Q: What does r2SCAN with HSE06 band edges give for fluorine substituting for oxygen (F$_{\mathrm{O}}$) in tetragonal barium peroxide (remark: further charges may be stable)?
A: The charge-state transition level (0/-) referenced to the VBM is 1.43 eV and the charge-state transition level (0/-) under the CBM is 2.39 eV.

Task: estimate the r2SCAN with HSE06 band edges result for nickel substituting for indium (Ni$_{\mathrm{In}}$) in delafossite silver indium oxide in R$\bar{3}$m (in equilibrium with the phases into which the crystal would decompose).
Answer: formation energy at the VBM for charge state +1 -0.06 eV, formation energy at the VBM for charge state 0 0.68 eV and formation energy at the VBM for charge state -1 1.89 eV

Q: What does PBE0 give for a beryllium vacancy defect (v$_{\mathrm{Be}}$) in bromellite (beryllium oxide)?
A: The charge-state transition level (+/0) referenced to the VBM is 1.57 eV, the charge-state transition level (0/-) referenced to the VBM is 2.15 eV and the charge-state transition level (-/2-) referenced to the VBM is 2.77 eV.

Task: estimate the HSE result for gallium substituting for zirconium paired with nitrogen substituting for oxygen (Ga$_{\mathrm{Zr}}$–N$_{\mathrm{O}}$) in baddeleyite (zirconium dioxide).
Answer: metastable charge-state transition level (2+/+) referenced to the VBM 2.74 eV, metastable charge-state transition level (2+/+) under the CBM 2.46 eV, metastable charge-state transition level (+/0) referenced to the VBM 2.17 eV, metastable charge-state transition level (+/0) under the CBM 3.04 eV, metastable charge-state transition level (0/-) referenced to the VBM 2.60 eV and metastable charge-state transition level (0/-) under the CBM 2.61 eV

Task: estimate the r2SCAN+rVV10 result for the (0001) ErS$_2$Tl surface in R$\bar{3}$m (outermost layer half a layer of Tl, subsurface S, from the bulk band edges) (remark: 4f levels left out).
Answer: ionisation energy 3.99 eV

Task: estimate the HSE result for the (10$\bar{1}$0) BaF$_6$MgNi surface in P$\bar{3}$1c (outermost layer Ni (out of MgNi), subsurface half a layer of F, half a layer of F, Mg (out of MgNi) and Ba$_2$F$_4$, from the bulk band edges).
Answer: ionisation energy 7.67 eV

Q: What does r²SCAN give for the (111) surface of LiRuIn2 in Fm-3m (ending in half a plane of Li over In)?
A: The average surface stress (f$_{xx}$ + f$_{yy}$)/2 (positive in tension) is 1.8 N/m.

Task: estimate the r2SCAN+rVV10 result for the (1$\bar{1}$0) BaCu$_2$S$_3$SeSn surface in P1 (outermost layer Cu, subsurface 2 S, from the bulk band edges).
Answer: ionisation energy 5.27 eV